Within r²SCAN, a Zn atom (bonded to 4 O; 3.75 Å from the defect) at an O vacancy holding two H (charge +2; as one H on metal and a hydroxyl; the missing O was bonded to 2 In and 1 Ga; nearest metals Ga at 1.8 Å, In at 2.4 Å, Zn at 2.9 Å, In at 3.0 Å and In at 3.7 Å) in amorphous InGaZnO4 (cooled at 270 K/ps) (remark: such values missed their lab check; a learned potential made the glass) is found to have a quadrupole coupling C_Q of ⁶⁷Zn of -12.6 MHz and a field-gradient asymmetry η of 0.83.